## monoclinic Rb<sub>3</sub>Tl<sub>2</sub>InI<sub>6</sub> (space group C2/m, monoclinic)
r²SCAN+rVV10 results
minimum indium–iodine bond distance d<sub>min</sub>: 3.50 Å
minimum thallium–iodine bond distance d<sub>min</sub>: 3.51 Å
minimum rubidium–iodine bond distance d<sub>min</sub>: 3.62 Å

## monoclinic CsCeTiS<sub>4</sub> (space group P2<sub>1</sub>/m, monoclinic)
r²SCAN+rVV10 results
ΔH<sub>f</sub>: -1.89 eV/atom

## BaMg2Ru2O7 (space group I4/mmm)
r²SCAN results
minimum ruthenium–oxygen bond distance d<sub>min</sub>: 1.94 Å
minimum magnesium–oxygen bond distance d<sub>min</sub>: 2.04 Å
minimum barium–oxygen bond distance d<sub>min</sub>: 2.86 Å

## rhombohedral NaDySe<sub>2</sub> (space group R-3m, rhombohedral)
r²SCAN+rVV10 results
mean Bader basin volume V<sub>Bader</sub> of Na: 9.4 Å3
mean Bader basin volume V<sub>Bader</sub> of Dy: 16.3 Å3
mean Bader basin volume V<sub>Bader</sub> of Se: 37.2 Å3

## hexagonal Sc<sub>3</sub>Zr<sub>3</sub>RhTe<sub>2</sub> (space group P-62m, hexagonal)
r²SCAN results
minimum scandium–rhodium bond distance d<sub>min</sub>: 2.64 Å
minimum zirconium–tellurium bond distance d<sub>min</sub>: 3.00 Å

## orthorhombic UIBr<sub>2</sub> (space group Cmcm, orthorhombic)
r²SCAN+rVV10 results
barycentre of the filled part of the Br 4p band referenced to the valence band edge E<sub>v</sub>: -4.29 eV

## tetragonal Ca<sub>2</sub>Rh<sub>5</sub>AlB<sub>2</sub> (space group P4/mbm, tetragonal)
r²SCAN results
absorption cross section per particle volume (C<sub>abs</sub>/V) for a small sphere immersed in water, 400 to 700 nm: 18 μm²/μm³
absorption cross section per particle volume (C<sub>abs</sub>/V) for a small sphere immersed in water, 700 to 1350 nm: 8.3 μm²/μm³

## tetragonal CoIrAl<sub>2</sub> (space group P4/mmm, tetragonal)
r²SCAN results
magnitude of the Al quadrupole coupling constant: 3.68 MHz
highest nuclear quadrupole resonance frequency of aluminum: 0.998 MHz

## triclinic C<sub>18</sub>H<sub>16</sub>CuNa<sub>2</sub>O<sub>16</sub> (space group P-1, triclinic)
r²SCAN+rVV10 results
C<sub>44</sub>: 6.6 GPa
C<sub>55</sub>: 36.2 GPa
C<sub>66</sub>: 9.8 GPa
C<sub>14</sub>: -1.9 GPa
C<sub>15</sub>: -6.8 GPa
C<sub>16</sub>: 8.2 GPa

## matlockite-type barium hydride chloride
r²SCAN results
energy offset between the first and second valence bands: 0.11 eV

## orthorhombic Cu<sub>2</sub>AsS<sub>3</sub> (space group Cmc2<sub>1</sub>, orthorhombic)
r²SCAN results
L*: 55
colour parameter a*: -8
CIELAB b* (+ yellow, − blue): -9
C* (CIELAB color): 12

## monoclinic YIrAl<sub>11</sub> (space group C2/m, monoclinic)
r²SCAN results
average volume per atom: 16.6 A^3/atom

## monoclinic C<sub>6</sub>H<sub>9</sub>KO<sub>8</sub> (space group P2<sub>1</sub>, monoclinic)
HSE results
calculated direct gap E<sub>g</sub>^dir: 6.35 eV
calculated band gap with SOC: 6.32 eV

## 6H-Ba<sub>3</sub>FeIr<sub>2</sub>O<sub>9</sub>
HSE results
size of the largest magnetic moment inside any iron atomic sphere: 3.99 μ_B
size of the largest magnetic moment inside any iridium atomic sphere: 0.74 μ_B
size of the largest magnetic moment inside any oxygen atomic sphere: 0.21 μ_B

## rhombohedral V<sub>2</sub>CSb (space group R-3m, rhombohedral)
r²SCAN results
L*: 81
colour parameter a*: 0.00
CIELAB b* (+ yellow, − blue): 12
C* (CIELAB color): 12

## BaSr8As6 (space group R-3)
r²SCAN+rVV10 results
magnitude of the As quadrupole coupling constant: 15.5 MHz
highest nuclear quadrupole resonance frequency of arsenic: 7.84 MHz